Simulation summary

1. Si–O bond scission in Si(OH)F2-OSiH3, a molecular model of SiO2, via acidic hydrolysis with H3O⁺ in water, no further explicit waters, etchant at 1 mol/L, associative path: ωB97M-V/SMD//B3LYP-D4 (remark: this method missed its lab check; the change with temperature is unreliable; with so few waters the barrier may be far off) ΔG‡ at 80 °C (maximum rise in G from the reactants or any prior minimum) 101.8 kJ mol⁻¹, log10 of the reaction rate per bond in 1/s from the Eyring equation at 80 °C with 1 M etchant -2.2, ΔG‡ at 160 °C (maximum rise in G from the reactants or any prior minimum) 111.9 kJ mol⁻¹, log10 of the reaction rate per bond in 1/s from the Eyring equation at 160 °C with 1 M etchant -0.5
2. ordered Hf0.5Zr0.5O2 (Pc, monoclinic), Sr–C complex (SrHf–CO), polar orthorhombic phase, Hf and Zr in alternate (001) planes, charge +1, spin 1/2, on the O site with 2 Hf and 2 Zr at a mean 2.19 Å, about C1 symmetry: PBEsol on HSE06 geometries (remark: this charge is never the stable one) spin population summed over all C atoms 0.51 electrons, spin population summed over all Hf atoms 0.07 electrons, spin population summed over all O atoms 0.30 electrons, spin population summed over all Sr atoms 0.00 electrons, spin population summed over all Zr atoms 0.12 electrons
3. pristine monoclinic HfO2(-111), surface Hf atom (bonded to 6 O, and to 2 F of the adsorbate; 0.8 Å below the adsorbate-free surface's top heavy atom) beside the adsorbed product of the step WF5* → WF4* + F* (earlier: WF6 dissociates at its bond to F), coverage 0.76 per nm²: PBEsol ΔSCF on r2SCAN+rVV10 geometries (remark: its lab check passed, but had no case like this; its calibration, in a metal, may not carry over; the product may have lower forms; less sure for a transition metal in a compound) Hf 4f7/2 core ionization energy (relative to the vacuum level of the surface with no adsorbate, calibrated using one experimental peak) 21.68 eV
4. a 4-atom Re cluster on bare WC(0001), ending in W, unreacted with the surface: RPBE (remark: the same calculation in r2SCAN+rVV10 missed its lab check) heaped or upright form energy, taken relative to the flat-lying form 1.51 eV
5. the second transition state in the aqueous cleavage of the Si-O bond of Si(OSiH3)2(OH)-OH (a cluster model of SiO2) by H2F3⁻, 3 further explicit waters, etchant at 1 mol/L, associative path; at this point: Si-O breaks: B3LYP-D4/C-PCM length of the Si–O bond to the leaving group 2.238 Å, imaginary frequency magnitude 105 cm^-1
6. the reaction CH2C(O)CHCCH* → CH2C(O)CHCC* + H* on Al/Ru-terminated RuAl(110): harmonic transition-state theory on optB88-vdW//rev-vdW-DF2 (remark: the same calculation in rev-vdW-DF2 missed its lab check on barriers) log10 of the rate constant of the forward reaction in s⁻¹ at 200 °C 7.8, log10 of the rate constant of the forward reaction in s⁻¹ at 300 °C 8.8, log10 of the rate constant of the forward reaction in s⁻¹ at 400 °C 9.4, log10 of the reverse reaction rate per site in s⁻¹ at unit coverages and 300 °C 7.2
7. hafnon (hafnium silicate), Ti-for-Hf substitution (TiHf), charge +1, spin 1/2, about C1 symmetry, nucleus: O with 1 Si at 1.61 Å, 1 Hf at 2.21 Å and 1 Ti at 2.23 Å, 2.5 Å from the atom with the most spin: r2SCAN on HSE06 geometries electric quadrupole interaction constant eQV_zz/h of O-17 4.20 MHz, net unpaired spin inside the atomic Voronoi polyhedron 0.057 electrons
8. first intermediate in the aqueous cleavage of the Si-Si bond of SiHF2-SiH3 (a cluster model of silicon) by HF2⁻ with NH4⁺, 3 further explicit waters, etchant at 1 mol/L, its parts already together, associative path; at this point: adduct: ωB97M-V/SMD//B3LYP-D4 Wiberg bond order between the central Si and the leaving Si 0.92, net atomic charge of the silicon centre from intrinsic atomic orbitals 1.34 e, charge of the departing Si atom in the intrinsic atomic orbital basis 0.28 e